We ran DFT-PBEsol on In2Ga2SSe3 (space group P3m1) (-2% biaxial strain in the (0001) plane) and found that its mean electron effective mass is 0.14 m_e.

We ran DFT (LDA) on GeSi9 (space group R3m) (+3% biaxial strain in the (0001) plane) (remark: doubtful: the gap is so narrow that the bands may be inverted) and found that its mean electron effective mass is 0.31 m_e.

When In2Ga2P3As (space group Pmm2) (+2% uniaxial strain along [100]) is calculated with DFT-PBEsol, the mean electron effective mass is 0.05 m_e.

We ran DFT-PBE on AlYSc2O6 (space group R32) and found that its mean electron effective mass is 0.50 m_e.

When TiSn3O8 (space group Immm) is calculated with GLLB-SC, the mean electron effective mass is 0.34 m_e.

When In2Ga2AlN5 (space group Imm2) (+2% biaxial strain in the (001) plane) is calculated with DFT-PBEsol, the mean electron effective mass is 0.11 m_e.

We ran DFT-PBE on HfSi2GeO8 (space group Cm) and found that its mean electron effective mass is 0.53 m_e.

We ran vdW-DF-cx on Pb2HfZrO6 (space group P4/mmm) (remark: doubtful) and found that its mean electron effective mass is 0.27 m_e.

When In2AlN3 (space group Cmc21) is calculated with PBE+D4, the mean electron effective mass is 0.11 m_e.

We ran DFT (LDA) on Ge4S2SeTe (space group Pm) (+2% biaxial strain in the (001) plane) and found that its mean electron effective mass is 0.24 m_e.

We ran RPBE on Li2IBr (space group P4/mmm) and found that its mean electron effective mass is 0.34 m_e.

We ran DFT (LDA) on WMoS4 (space group P-6m2) and found that its mean electron effective mass is 0.58 m_e.

We ran WC on HfSiO4 (space group P-421m) (at 10 GPa) and found that its mean electron effective mass is 1.50 m_e.

We ran GFN1-xTB (tight binding) on AlB5N6 (space group R32) and found that its mean electron effective mass is 1.25 m_e.

We ran DFT-r2SCAN on LaLuAl2O6 (space group I-42m) (+2% biaxial strain in the (001) plane) and found that its mean electron effective mass is 0.73 m_e.

We ran DFT-PBEsol on MgZnHgTe3 (space group Imm2) and found that its mean electron effective mass is 0.07 m_e.

We ran GFN1-xTB (tight binding) on Si5GeN8 (space group Pm) and found that its mean electron effective mass is 0.88 m_e.

We ran DFT-PBEsol on a 2D sheet of MoSeTe (+2.4% biaxial strain in its plane) and found that its mean electron effective mass is 0.52 m_e.

When a 2D sheet of PbSe (-1.2% biaxial strain in its plane) is calculated with optB88-vdW, the mean electron effective mass is 0.12 m_e.

We ran DFT-PBEsol on Mg2C (space group Fm-3m) (-3.6% uniaxial strain along [001], other dimensions held) and found that its mean electron effective mass is 0.26 m_e.

When Ba2ScTaO6 (space group P4/mmm) (-3.6% biaxial strain in the (001) plane, other dimensions held) is calculated with DFT-r2SCAN (remark: doubtful), the mean electron effective mass is 0.44 m_e.

We ran DFT-PBE on Pb2AlTaO6 (space group Fm-3m) and found that its mean electron effective mass is 0.28 m_e.

We ran DFT-r2SCAN on As2Sn2O7 (space group Fd-3m) (remark: doubtful) and found that its mean electron effective mass is 0.41 m_e.

We ran DFT-PBEsol on a 2D sheet of ZrNBr (-2% biaxial strain in its plane) and found that its mean electron effective mass is 0.55 m_e.